DFT results

At the DFT-PBEsol level, ScAlN2 (space group P4/mmm) (-2% uniaxial strain along [100]) shows a calculated band gap E<sub>g</sub> of 0.47 eV.